Calculated properties

C10H13NO5 in P-1 by r²SCAN+rVV10 -> energy separation between the two highest valence bands 0.10 eV
RbMg4Bi2Sb in P4/mmm by HSE06 -> calculated electronic band gap 1.2 eV
SnNbF7 in P21/m by r²SCAN+rVV10 -> calculated density 4.81 g/cm³
tetragonal Au2 Ca1 F12 in P-4m2, tetragonal by r²SCAN+rVV10 -> electric field gradient V_zz at Ca -0.59 ×10²¹ V/m², calcium electric field gradient (EFG) asymmetry parameter 0.00, magnitude of C_Q(Ca) 0.580 MHz, position of the highest-frequency peak in the calcium NQR spectrum 0.124 MHz
orthorhombic Ca1 Co2 Ga3 in Cmcm, orthorhombic by r2SCAN -> calculated density 6.20 g/cm³
monoclinic Bi1 Ca1 La1 O6 Sr1 in Pc, monoclinic by r2SCAN -> magnitude of C_Q(Ca) 0.777 MHz, position of the highest-frequency peak in the calcium NQR spectrum 0.156 MHz, electric field gradient V_zz at La -13.2 ×10²¹ V/m², lanthanum electric field gradient (EFG) asymmetry parameter 0.61, magnitude of C_Q(La) 65.7 MHz, position of the highest-frequency peak in the lanthanum NQR spectrum 13.5 MHz
Chevrel LiMo6Se8 by r2SCAN -> cell volume per atom 21 A^3/atom
triclinic C28H32CdN2O4P2S4 in P-1, triclinic by r²SCAN+rVV10 shifted to the HSE06 gap -> long-wavelength refractive index 1.81, electronic dielectric constant 3.28, refractive index at 589 nm 1.87, long-wavelength Δn 0.206, refractive-index anisotropy at 589 nm 0.242, Abbe number 19
monoclinic CuSeO3 (copper selenite) in C2/m, monoclinic by r²SCAN+rVV10 shifted to the HSE06 gap -> principal index of refraction at λ = 589 nm with vibration direction 56° from c 1.92, real part of the refractive index at 589 nm with the electric field 27° off the a axis 2.00, refractive index along the b axis at 589 nm 2.11
U3Pd3Sb4 in I-43d by r2SCAN -> enthalpy of formation -0.7 eV/atom
monoclinic Cl8 Fe1 In2 in C2/m, monoclinic by r²SCAN+U+rVV10 -> electron effective mass m_n* (density of states) 0.71 m0, effective conduction band density of states (300 K) 1.5e+19 cm^-3, separation between the lowest conduction band and the next one of the same spin 0.44 eV, hole DOS effective mass 21 m0, N_V (300 K) 2.4e+21 cm^-3, E(VB) − E(VB−1) in the spin channel of the valence-band maximum 0.36 eV
orthorhombic Co1 Ir5 Mo2 in Amm2, orthorhombic by r2SCAN -> Mo 4d partial density of states at the Fermi level per eV per Mo atom 0.76, Co 3d partial density of states at the Fermi level per eV per Co atom 0.67, Ir 5d partial density of states at the Fermi level per eV per Ir atom 0.51